Calculated properties

crystal, symmetry, case, lab value, method, remark, result
BrCl, "Cmcm, no. 63", "(100) biaxial strain, ε = +0.5%", -, TASK, -, calculated smallest direct gap 2.561 eV
NaSrCO3F, "P-6m2, no. 187", -, -, HSE06@PBE, -, calculated smallest direct gap 5.324 eV
antifluorite Mg2Si, -, -, "smallest direct gap = 2.27 eV (antifluorite, E0 transition at k = 0, tentative assignment, electroreflectance)", WC, doubtful: the gap is so narrow that the bands may be crossed or inverted, calculated smallest direct gap 1.821 eV
PbZnSe2, Pmn21, on the lattice of HgZnSe2, -, evGW@r2SCAN, "doubtful: a control may not isolate what it is meant to, or may not be quite as described", calculated smallest direct gap 1.548 eV
Ga3Al5As8, "R3m, no. 160", -, -, r²SCAN, -, calculated smallest direct gap 1.479 eV
MgCdZn2S4, "R3m, no. 160", "uniaxial strain ∥ [11-20]: -3.6%, transverse dimensions constant", -, r²SCAN, -, calculated smallest direct gap 2.145 eV
HfSn3S8, "R-3m, no. 166", -, -, HSE, -, calculated smallest direct gap 1.736 eV
YAlPAs, Cc, -, -, HSE, -, calculated smallest direct gap 0.429 eV; hole effective mass m_h* harmonically averaged over directions 0.241 m_0
CaTl2I4, "C2/m, no. 12", 1 GPa, -, DFT-LDA, -, calculated smallest direct gap 2.817 eV
Rb2SrMgBi2, P-4m2, -, -, GGA-PBEsol, -, calculated smallest direct gap 0.560 eV
AlGa2P2Sb, "Cm, no. 8", "(100) plane strained biaxially by +2%, remaining dimensions unchanged", -, TASK, -, calculated smallest direct gap 1.733 eV
HfZrS4, C2/m, -3% uniaxial strain along [010], -, HSE06+D3(BJ), -, calculated smallest direct gap 1.519 eV
Sc5YN6, "P2/m, no. 10", -, -, HSE, -, calculated smallest direct gap 0.949 eV
Ba3Sc4O9, "R-3m, no. 166", -, -, SCAN0, -, calculated smallest direct gap 6.300 eV
LiY2AuO2Te2, "P-4m2, no. 115", "uniaxial strain ∥ [100]: +2.4%, transverse dimensions constant", -, SCAN, doubtful: the cell isn't fully relaxed, calculated smallest direct gap 1.345 eV
Al4P3As, R3m, at 2 GPa, -, GGA-PBEsol, -, calculated smallest direct gap 2.086 eV
Ge3SiO8, "Pmmm, no. 47", -, -, HSE, -, calculated smallest direct gap 4.415 eV
HfSiO4, "P63mc, no. 186", fixed TiSiO4 cell, -, M08-SO, -, calculated smallest direct gap 9.104 eV
Mg4SSe2Te, P-4m2, -, -, DFT-LDA, -, calculated smallest direct gap 1.930 eV
Cd4SSe3, "R3m, no. 160", -, -, GW (G0W0@r2SCAN), -, calculated smallest direct gap 1.566 eV
HfSe3, "P21/m, no. 11", uniaxial [010] strain of -0.75%, -, HISS, -, calculated smallest direct gap 1.561 eV
ZrTiHf2O8, C222, -, -, HSE, -, calculated smallest direct gap 4.614 eV
Ga2Al5As4Sb3, "R3m, no. 160", -, -, HSE, -, calculated smallest direct gap 0.543 eV; hole effective mass m_h* harmonically averaged over directions 0.220 m_0
CdZn3S2Se2, "R3m, no. 160", -, -, evGW@r2SCAN, -, calculated smallest direct gap 2.184 eV